Compound  Symmetry  Method  Enthalpy of formation [eV atom⁻¹]
NbMo2  I4/mmm, no. 139  SevenNet-0 (machine-learned potential)  -0.15